C49 TiSi2 by LDA => DOS within ~0.4 eV of E_F 0.272 states/eV per atom